formula  symmetry  functional  remark  mixing energy relative to RbVN<sub>2</sub> and CsVN<sub>2</sub> in the I-42d structure [meV/atom]
CsRbV2N4  F-43m  r²SCAN  doubtful: the cell and its end members may not have kept one structure  0.005